First-principles data

Crystal  Space group  measured  Method  Result
MgIn3  Pm-3m  a = 4.6 Å (L1_2 (AuCu3 type))  r2SCAN meta-GGA  ρ 6.299 g cm⁻³; mean nearest-neighbour distance 3.251 Å; lattice parameter along the a axis 4.598 Å; ⟨dNN⟩ (In site, 12-fold coordination) 3.251 Å
Sr4Zr3PbO12  Im-3m  -  r2SCAN meta-GGA  ρ 5.882 g cm⁻³; mean nearest-neighbour distance 2.242 Å; lattice parameter along the a axis 8.329 Å; ⟨dNN⟩ (Sr site, 12-fold coordination) 2.945 Å
MgPt6Cu  Fm-3m  -  r2SCAN meta-GGA  ρ 17.64 g cm⁻³; mean nearest-neighbour distance 2.756 Å; lattice parameter along the a axis 7.796 Å; ⟨dNN⟩ (Cu site, 12-fold coordination) 2.756 Å
ZnCd3Te4  Amm2  -  r2SCAN meta-GGA  ρ 5.374 g cm⁻³; mean nearest-neighbour distance 2.746 Å; lattice parameter along the a axis 4.575 Å; b-axis lattice constant 11.24 Å; length of lattice vector c 10.97 Å; average bond length from Zn to its 4 closest atoms 2.694 Å
MnFeNi10  C2/m  -  r2SCAN meta-GGA  ρ 8.907 g cm⁻³; mean nearest-neighbour distance 2.463 Å; lattice parameter along the a axis 7.033 Å; b-axis lattice constant 7.050 Å; length of lattice vector c 5.533 Å; lattice parameter β (conventional cell) 108.5 degrees
Tl4GeBi2S  I-42m  -  r2SCAN meta-GGA  ρ 7.788 g cm⁻³; mean nearest-neighbour distance 2.793 Å; lattice parameter along the a axis 6.557 Å; length of lattice vector c 13.29 Å; ⟨dNN⟩ (Tl site, 4-fold coordination) 2.855 Å
Pb3Mg2S5  R-3m  -  r2SCAN meta-GGA  ρ 6.005 g cm⁻³; mean nearest-neighbour distance 2.789 Å; lattice parameter along the a axis 3.982 Å; length of lattice vector c 50.18 Å; ⟨dNN⟩ (Mg site, 6-fold coordination) 2.686 Å
Ta2CSi  Pmc21  -  r2SCAN meta-GGA  ρ 11.91 g cm⁻³; mean nearest-neighbour distance 2.224 Å; lattice parameter along the a axis 3.155 Å; b-axis lattice constant 5.656 Å; length of lattice vector c 6.285 Å; average distance from the Ta site to its first coordination shell 2.709 Å